wurtzite AlN alloyed with Zn and Hf at 16.7% and 16.7% of the cation sites, respectively ((0001) film at +3% biaxial strain, one quasi-random Al32Zn8Hf8N48 cell, single domain) was studied in r2SCAN (remark: not checked against measurements), where its C11 equals 285 GPa, its C12 equals 113 GPa, its C13 equals 115 GPa, its C33 equals 199 GPa and its C44 equals 110 GPa.
Within HSE06, Mg-doped wurtzite BeO with Mg on 41.7% of cation sites (stress-free, one quasi-random Be28Mg20O48 cell, single domain) (remark: not checked against measurements) is found to have a C11 of 215 GPa, a C12 of 90 GPa, a C13 of 109 GPa, a C33 of 213 GPa and a C44 of 87 GPa.
Pca2₁ HfO2 with 6.25% Pb on cation sites, compensated by vacancies on 3.12% of O sites (stress-free, one quasi-random Hf30Pb2O62 cell, single domain, axis 1 the long one and 3 along the polarization as counted from fluorite) was studied in HSE06 (remark: not checked against measurements), where its C11 equals 332 GPa, its C22 equals 360 GPa, its C33 equals 360 GPa, its C23 equals 113 GPa, its C13 equals 89 GPa and its C12 equals 116 GPa.
wurtzite AlN alloyed with Ga and Y at 8.33% and 8.33% of the cation sites, respectively (stress-free, one quasi-random Al40Ga4Y4N48 cell, single domain) was studied in HSE06 (remark: not checked against measurements), where its C11 equals 353 GPa, its C12 equals 140 GPa, its C13 equals 115 GPa, its C33 equals 331 GPa and its C44 equals 103 GPa.
Within HSE06, wurtzite AlN alloyed with Li and V at 16.7% and 16.7% of the cation sites, respectively (stress-free, one quasi-random Al32Li8V8N48 cell, single domain) (remark: not checked against measurements; only r2SCAN+rVV10 found the lowest electronic state) is found to have a C11 of 295 GPa, a C12 of 120 GPa, a C13 of 94 GPa, a C33 of 172 GPa and a C44 of 92 GPa.
Within r2SCAN, wurtzite GaN alloyed with Ca and Hf at 8.33% and 8.33% of the cation sites, respectively ((0001) film at +2% biaxial strain, one quasi-random Ga40Ca4Hf4N48 cell, single domain) (remark: not checked against measurements) is found to have a C11 of 271 GPa, a C12 of 107 GPa, a C13 of 97 GPa, a C33 of 264 GPa and a C44 of 86 GPa.
Within r2SCAN+rVV10, wurtzite AlN with Y on 8.33% of the cation sites (stress-free, one quasi-random Al44Y4N48 cell, single domain) (remark: not checked against measurements) is found to have a C11 of 358 GPa, a C12 of 142 GPa, a C13 of 116 GPa, a C33 of 329 GPa and a C44 of 109 GPa.
wurtzite Al0.75Sc0.25N with Si on 6.25% of the cation sites and compensating vacancies on 2.08% of the cation sites (stress-free, one quasi-random Al32Sc12Si3N48 cell, single domain) was studied in r2SCAN+rVV10 (remark: not checked against measurements), where its C11 equals 324 GPa, its C12 equals 145 GPa, its C13 equals 119 GPa, its C33 equals 241 GPa and its C44 equals 101 GPa.
Within r2SCAN+rVV10, Gd-doped wurtzite GaN with Gd on 16.7% of cation sites ((0001) film at -3% biaxial strain, one quasi-random Ga40Gd8N48 cell, single domain) (remark: not checked against measurements) is found to have a C11 of 313 GPa, a C12 of 162 GPa, a C13 of 125 GPa, a C33 of 340 GPa and a C44 of 61 GPa.
FE-phase HfO2 (Pca21) with [Al] = 6.25% of cation sites, compensating [V_O] = 1.56% of O sites and the dopants filling consecutive cation c-planes one by one (stress-free, Hf30Al2O63 cell, single domain, axis 1 the long one and 3 along the polarization as counted from fluorite) was studied in HSE06 (remark: not checked against measurements), where its C11 equals 305 GPa, its C22 equals 401 GPa, its C33 equals 397 GPa, its C23 equals 126 GPa, its C13 equals 78 GPa and its C12 equals 118 GPa.
polar orthorhombic (Pca21) ZrO2 with Ba on 3.12% of the cation sites and compensating vacancies on 1.56% of the O sites ((001) film at +1% biaxial strain, one quasi-random Zr31BaO63 cell, single domain, axis 1 the long one and 3 along the polarization as counted from fluorite) was studied in LDA (remark: not checked against measurements), where its C11 equals 344 GPa, its C22 equals 348 GPa, its C33 equals 335 GPa, its C23 equals 112 GPa, its C13 equals 108 GPa and its C12 equals 127 GPa.
Within PBEsol, polar orthorhombic (Pca21) HfO2 with La on 6.25% of the cation sites and Nb on 6.25% of the cation sites ((001) film at -2% biaxial strain, one quasi-random Hf28La2Nb2O64 cell, single domain, axis 1 the long one and 3 along the polarization as counted from fluorite) (remark: not checked against measurements) is found to have a C11 of 423 GPa, a C22 of 395 GPa, a C33 of 400 GPa, a C23 of 153 GPa, a C13 of 143 GPa and a C12 of 190 GPa.